B1WC gives a neutral Te vacancy (site 1 of 7) in Be2Hg5Te7 (space group Cm) (42-atom cell) a calculated largest eigenvalue gap in the neighborhood of the Fermi level of 0.630 eV and a calculated occupied-unoccupied gap of 0.630 eV.

HSE06 gives vanadium at the Y position in CaY2O4 (space group Cmcm, #63) (1 out of 8) a calculated largest eigenvalue gap in the neighborhood of the Fermi level of 3.174 eV, a calculated occupied-unoccupied gap of 3.174 eV, a total spin moment per cell of 2 μ_B and a maximum atom-resolved spin moment of 1.628 μ_B.

SCAN+rVV10 gives Y2VO5 (space group C2/c, #15) (remark: doubtful) a calculated largest eigenvalue gap in the neighborhood of the Fermi level of 2.830 eV.

r2SCAN gives an Al_Zn center (site 6 of 8) in Zn8S5Te3 (space group Cm, #8) (dopant: Al, 12.5%) a calculated largest eigenvalue gap in the neighborhood of the Fermi level of 1.206 eV and a calculated occupied-unoccupied gap of 0.000 eV.

HSE06 gives an In_i^0 center in Y2ScInN4 (space group Pmm2, #25) (32 atoms per supercell) a calculated largest eigenvalue gap in the neighborhood of the Fermi level of 1.303 eV and a calculated occupied-unoccupied gap of 0.000 eV.

HSE06+D3 predicts that a V_S^0 center (site 3 of 4) in SnPt2S4Se2 (space group P3m1, #156) (36 atoms per supercell) has a calculated largest eigenvalue gap in the neighborhood of the Fermi level of 1.435 eV and a calculated occupied-unoccupied gap of 1.435 eV.

HSE06 gives S substituting for O (next to 1 W) in WO3 (space group P63/mcm) (1 in 18) a calculated largest eigenvalue gap in the neighborhood of the Fermi level of 2.046 eV and a calculated occupied-unoccupied gap of 2.046 eV. In the lab, undoped WO3 (P21/c) shows a band gap of 2.76 eV.

HSE06 gives an isolated sheet of V2CdBr6 a calculated largest eigenvalue gap in the neighborhood of the Fermi level of 3.461 eV, a calculated occupied-unoccupied gap of 3.461 eV and a maximum atom-resolved spin moment of 2.689 μ_B.